DFT results

We ran r2SCAN meta-GGA on PbInGe4N7 [P31c] and found that its ΔEf is -0.04 eV/atom.